At the r2SCAN meta-GGA level, the 108 O atoms in amorphous In-Ga oxide (In:Ga = 1:1) (defect-free, quenched sample 7) (remark: such values missed their lab check; a learned potential made the glass) shows an average absolute nuclear quadrupole coupling constant C_Q of ¹⁷O across all sites of 4.37 MHz, a magnitude of the ¹⁷O quadrupole coupling constant C_Q averaged over the 79 atoms with 3 metal nearest neighbors of 4.98 MHz and a magnitude of the ¹⁷O quadrupole coupling constant C_Q averaged over the 29 atoms with 4 metal nearest neighbors of 2.70 MHz. At the binary-encounter-Bethe (BEB) theory on G0W0 levels//ωB97X-D3(BJ) level, gaseous HfF3(NH3) (name: amminetrifluorohafnium) (remark: not checked against measurements) shows a total electron impact ionisation cross-section at 8 eV of 0.235 Å², a total electron impact ionisation cross-section at 10 eV of 0.605 Å², a total electron impact ionisation cross-section at 12 eV of 0.907 Å², a total electron impact ionisation cross-section at 15 eV of 1.45 Å², a total electron impact ionisation cross-section at 20 eV of 3.44 Å² and a total electron impact ionisation cross-section at 30 eV of 6.59 Å². According to DFT (PBEsol), the band of the umbrella of CH3 bonded to C (mixed with the wag of CH2 bonded to C and N; 2 modes per cell) at the reacting site before the step O-H* + (O)2Hf(NEtMe)2* → (O)3Hf(NEtMe)* + HNEtMe (earlier: Hf(NEtMe)4 binds at O-H and loses NEtMe as HNEtMe, then the grafted group loses NEtMe as HNEtMe to another O-H) on amorphous SiO2 with 4.1 OH per nm² (1.5 nm² cell) (remark: not checked against measurements; one small patch, and a learned potential made the glass; rough, from few k-points) has an IR intensity per cell summed over both in-plane directions of 5.3 km/mol. At the RPBE-D3//r2SCAN+rVV10 level, CO on fluorinated wurtzite ZnO(0001) (5.6 bridging F/nm²) (coverage 0.92 per nm², intact) (remark: not checked against measurements; the slab has an unscreened polarization field) shows an adsorption energy, negative when adsorption is favourable of -0.35 eV. At the r2SCAN+rVV10 level, an Al atom (in CH3AlCl; bonded to C and Cl, and to 2 Si of the surface) of reacted AlMe2Cl (split into CH3AlCl (on Si) and CH3 (on Si)) on clean silicon (111) surface with its 2×2 adatom–rest-atom reconstruction (coverage 0.65 per nm²) (remark: the real surface's full reconstruction is left out; other products may be lower) shows a length of the Al–C bond of 1.95 angstrom, a length of the Al–Cl bond of 2.46 angstrom, a shortest Al(adsorbate)–Si(surface) bond length of 2.54 angstrom, a d_max(Al–Si) to the surface of 2.55 angstrom and a height h above the top non-H atom of the adsorbate-free slab of 0.8 angstrom. According to ωB97M-V/C-PCM//B3LYP-D4, the silicon nitride wet-etch step in which aqueous H3O⁺ breaks the Si-N bond of the model cluster Si(NHSiH3)(OH)2-NHSiH3 by acid hydrolysis (3 further explicit waters, etchant at 1 mol/L, associative path) (remark: this method missed its lab check) has an activation free energy from the separated reactants to the first transition state (Si–O bond formation) at 25 °C of 37.1 kJ mol⁻¹, a Gibbs free energy change for forming the third intermediate (adduct) from the isolated reactants at 25 °C of 47.9 kJ mol⁻¹ and a G_rel of the 4th intermediate (adduct, 25 °C, separated reactants as reference) of -13.3 kJ mol⁻¹. At the r2SCAN+rVV10 level, one H2 molecule in CaMgSi2O6 with an amorphous structure (at one cell's bottleneck, in a ring of 1 Mg, 4 Si and 5 O atoms, centred 1.88 Å from the nearest atom of the undisturbed glass, closest contact H to Mg 1.98 Å) (remark: a learned potential made the glass; bonds of the glass change; a lower path may be missing) shows a jump length across the barrier of 4.0 angstrom, a largest shift in position of a glass atom from before to after the hop of 0.6 angstrom, a single-hop migration barrier from the shallower site (coarser settings) of 0.04 eV and a diffusion barrier of that individual hop from its more stable site, with coarser settings of 0.92 eV. According to transition-state theory on RPBE-D3(0) on r2SCAN+rVV10 geometries, one S atom on free-standing monolayer 1H-WSe2 with a double Se vacancy spanning both faces at minimum separation (remark: not checked against measurements; bonds of the sheet break open; only between two bound sites, not for getting free; assumes that the spin changes freely; leaving the opening costs more; rough, by a factor of ten or more; no tunnelling) has a base-10 logarithm of the through-sheet barrier-crossing rate in s⁻¹ (from the landing position, 25 °C) of -25.3 and a base-10 logarithm of the through-sheet barrier-crossing rate in s⁻¹ (from the landing position, 400 °C) of -4.1. According to r2SCAN+rVV10//rev-vdW-DF2, SiH3N(CH3)2 on Si-terminated tetragonal WSi2(112) with 8.0 preadsorbed Cl atoms per nm² (1.24 nm² cell) (remark: the same calculation in rev-vdW-DF2 missed its lab check on clean surfaces; the surface itself rearranges; the layer has a lower arrangement that the search missed; may include a further rebuilding of the surface) has a surface binding energy of the adsorbate, E_b (negative if bound) of -0.42 eV. At the r2SCAN on HSE06 geometries level, the Li_{i}–Ti_{Hf} complex in monoclinic hafnium oxide (charge -1, spin 1, about C1 symmetry, nucleus: O with 3 Hf at 2.09 to 2.21 Å and 1 Ti at 2.16 Å, 2.16 Å from the atom with the most spin) (remark: in a test radical the isotropic part was over 25% off the all-electron value) shows a ¹⁷O Fermi contact term of -1.13 MHz and an anisotropic part b of the ¹⁷O hyperfine interaction (A∥ = a_iso + 2b) of -1.67 MHz. At the PBEsol on rescaled r2SCAN geometries level, a self-supporting film (orientation (100), thickness 0.63 nm) of Al1 Cu3 (Pmmn) (with the a axis shorter than b, 3 atomic layers, 300 K, current along [001]) (remark: not checked against measurements) shows a ballistic conductance per unit width at E − E_F = -0.2 eV of 8.20 G₀/nm, a ballistic conductance per unit width at E − E_F = -0.1 eV of 8.25 G₀/nm, a ballistic conductance per unit width at E − E_F = +0.1 eV of 7.79 G₀/nm and a ballistic conductance per unit width at E − E_F = +0.2 eV of 7.85 G₀/nm. According to harmonic transition-state theory on rev-vdW-DF2, the reaction Rh(cod)(Cp)* → Rh(cod)* + (Cp)* on Rh(211) (cod: 1,5-cyclooctadiene) (remark: this method missed its lab check on barriers; an adsorbate's ring lies on the surface, and has nearly left its metal) has a log10 of the forward rate coefficient in s⁻¹ at 200 °C of 10.9, a log10 of the forward rate coefficient in s⁻¹ at 300 °C of 11.3 and a log10 of the forward rate coefficient in s⁻¹ at 400 °C of 11.6.